Computed values

## the reaction Ru(cyclo[C(CH2CH2)CHCHCHCHCH])(chd)* → Ru(chd)* + cyclo[C(CH2CH2)CHCHCHCHCH]* on Ru(10-15), chd: 1,3-cyclohexadiene
optB88-vdW//rev-vdW-DF2 results
remark: this method puts whole depositions too far uphill; a bond is so stretched that an adsorbate may be little more than its pieces
reaction energy relative to isolated adsorbed species, without coadsorbate interactions: -1.04 eV

## MoH₂* → MoH* + H* on Mo(321)
RPBE//rev-vdW-DF2 results
remark: this method puts whole depositions too far uphill
reaction energy relative to isolated adsorbed species, without coadsorbate interactions: -0.17 eV